Calculations on Ag1 C3 Zn5 [P1, triclinic] with r2SCAN yield a formation energy of 0.01 eV per atom. With r2SCAN+D4, we obtain for C14H6N6Se [P2_1, monoclinic] a magnetic moment of 0.00 μB per atom. Calculations on Cr1 Mo1 O4 [C2/m, monoclinic] with r2SCAN+U yield a volume of 12.3 Å³ per atom. With r2SCAN, we obtain for Fe8 Nb3 Zn1 [R3m, rhombohedral] a bulk modulus of 172 GPa. With r2SCAN, we obtain for Al2 Mo1 O6 [Pbcn, orthorhombic] a magnetic moment of 0.00 μB per atom. With PBEsol+DMFT at 600 K, paramagnetic, we obtain for RuO(OH) [Pmn21] (double counting: following, bands: pbesol, kelvin: 600) a paramagnet's gap by DMFT of 0.0 eV, a mass enhancement by DMFT of 1.74, an electronic heat capacity coefficient γ by DMFT, per formula unit of 18.8 mJ/(mol K²), a paramagnet's largest lasting local moment along one axis by DMFT of 0.52 μB and a largest instantaneous local moment along one axis by DMFT of 1.41 μB. With r2SCAN+rVV10, we obtain for ScSnSbS5 [Pnma] a formation energy of -0.95 eV per atom. With r2SCAN, we obtain for FeNi2Si3 [Pnma] a density of 6.02 g/cm³, an energy above competing phases of 39 meV/atom, a cohesive energy of 5.04 eV/atom and a states at Fermi level of 0.26 per eV per atom. Calculations on Co6 Pd1 Pt1 [P4/mmm, tetragonal] with r2SCAN yield a largest atomic moment of 2.11 μB, a magnetisation of 1.48 T and a size of the spin polarisation at Fermi level of 63 %. Calculations on Ga2 Pd3 Pt1 Sc2(010) surface [Pmc2_1, orthorhombic] with r2SCAN yield a surface energy of 1.51 J/m². Calculations on Mn1 O3 V1 [P-1, triclinic] with r2SCAN+U yield a formation energy of -2.33 eV per atom. Calculations on In1 Sn2 Te1 [P-3m1, trigonal] (start: HSE06) with G0W0 from HSE06 with spin-orbit coupling yield a margin of the class by G0W0 of 0.00 eV and an inversion energy by G0W0 (negative if inverted) of -0.08 eV. Calculations on F6 Mn1 Pd1 [R-3, rhombohedral] with r2SCAN+U, by a search for non-collinear orders yield a net moment with spins free to turn of 0.00 μB per formula unit. Calculations on MnFeAl [I4mm] with r2SCAN yield a density of 5.74 g/cm³, a cohesive energy of 3.97 eV/atom and a states at Fermi level of 1.086 per eV per atom. Calculations on Ba1 N1 Ni1 [P4_2/mmc, tetragonal] (double counting: following, bands: pbesol, kelvin: 600) with PBEsol+DMFT at 600 K yield a magnetic ions' share of the states at the poorer edge of the gap by DMFT, taken as 0 if there is no gap or a wide band sets it of 0.00 %. Calculations on Mn2 N8 Ti5 [I4/mmm, tetragonal] with r2SCAN yield a formation energy of -1.43 eV per atom. With r2SCAN, we obtain for Ba3Mo2As4 [Pm] a theoretical band gap of 0.00 eV. With r2SCAN, we obtain for Ba2 H3 La1 O6 Ti3 [P6_3/mmc, hexagonal] a volume of 12.9 Å³ per atom. With r2SCAN+rVV10, we obtain for TiV2S7 [P-1] a volume of 18.5 Å³ per atom. Calculations on As1 Cs1 Mn4 S3 [Cmcm, orthorhombic] with HSE06 yield a theoretical least direct gap of 2.67 eV, a density of 3.22 g/cm³ and an energy above competing phases of 5 meV/atom. Calculations on Co3 Mg3 Sc2 [P-3m1, trigonal] with r2SCAN yield a formation energy of -0.12 eV per atom. Calculations on Ir1 Lu1 O4 [P2_1/c, monoclinic] with r2SCAN yield a formation energy of -2.02 eV per atom. With revTPSS, we obtain for Co1 Si2 Y1 [Cmcm, orthorhombic] a volume of 15.9 Å³ per atom. Calculations on Ge1 Hf1 In2 Te6 [P3, trigonal] with r2SCAN yield a density of 6.07 g/cm³, an energy above competing phases of 23 meV/atom and a cohesive energy of 3.39 eV/atom. With r2SCAN, we obtain for CsAu [P63/mmc] a density of 6.78 g/cm³, a cohesive energy of 2.41 eV/atom and a states at Fermi level of 0.327 per eV per atom. Experiment gives CsAu (CsCl type, Pm-3m) a density of 7.065 g/cm³. With r2SCAN, we obtain for Li3 Nb1 O3 [Pmn2_1, orthorhombic] a formation energy of -2.29 eV per atom. With r2SCAN, we obtain for ZrMoGa3 [C2] a density of 8.10 g/cm³, an energy above competing phases of 101 meV/atom, a cohesive energy of 4.33 eV/atom and a states at Fermi level of 0.44 per eV per atom. Calculations on CsFeMoO5 [P212121] with HSE06 yield a theoretical least direct gap of 4.17 eV. With r2SCAN+U, we obtain for Sc3WO6 [Ia-3] a density of 5.73 g/cm³ and an energy above competing phases of 68 meV/atom. Calculations on ordered LaSb0.75As0.25 [Pm-3m, cubic] with r2SCAN with spin-orbit coupling yield an inversion energy by r2SCAN (negative if inverted) of -0.31 eV. Calculations on Co1 O2 Rb1 [P-1, triclinic] with r2SCAN+U yield a bulk modulus of 24 GPa. With r2SCAN+U, we obtain for La8 O24 Re1 Ti5 [R-3, rhombohedral] a bulk modulus of 165 GPa.